DFT results

Compound; System; Method; Remark; Smallest bond length d(O–Si) [Å]; Largest bonded O–Si distance [Å]; O–Al bond length to the adsorbate [Å]
a-SiO2 (4.1 OH/nm²); "surface O atom (bonded to 2 Si, and to Al of the adsorbate; 2.8 Å below the adsorbate-free surface's top heavy atom) beside the adsorbed product of the step O-H* + (O)2AlCl* → (O)3Al* + HCl (earlier: AlCl3 monomer binds at O-H and loses Cl as HCl, then the grafted group loses Cl as HCl to another O-H), θ = 0.69 nm⁻²"; r²SCAN+rVV10; "one small patch, and a learned potential made the glass; the surface is metastable, as it has a lower form; the product may have lower forms"; 1.64; 1.69; 2.11